| Compound | Symmetry | Method | Bulk modulus B0 [GPa] |
|---|---|---|---|
| Zn4CdMgO6 | Cm, monoclinic | DFT (PBE) | 120 |